Simulation summary

When a Hf atom (bonded to 5 O at 1.93 to 2.12 Å; 2.5 Å from the defect's centre; 2.0 Å into the amorphous HfO2 from the interface) at an O vacancy (charge +2; 2.1 Å into the amorphous HfO2 from the interface) in a stack of HfO2 (amorphous) on WS2 (monolayer) is calculated with PBEsol ΔSCF on HSE06+D3(BJ) geometries (remark: atoms' shifts narrowly missed their lab check; one small model of the interface; includes a wider rearrangement of the stack; the frozen core made Hf's shifts 21% too large in test molecules), the Hf 4f core-level shift with respect to the mean binding energy in the interior of a-HfO2 without the defect is 0.24 eV, the ΔE_init(Hf 4f) relative to the mean binding energy inside defect-free a-HfO2 is 0.19 eV and the core-hole relaxation contribution to the Hf 4f chemical shift vs. the defect-free a-HfO2 interior average is 0.05 eV.
We ran ωB97M-V/C-PCM//B3LYP-D4 on the reaction of the HF2⁻ anion with GeH2F–SiH3 (model compound for SiGe) that cleaves the Ge–Si linkage in water (3 further explicit waters, etchant at 1 mol/L, an alternative to the lowest path found, direct path with no adduct) (remark: this method missed its lab check; ωB97M-V's barriers for Ge and SiGe are far above those from measured etch rates) and found that its largest free energy barrier at 25 °C measured from the reactants or any preceding minimum is 153.3 kJ/mol.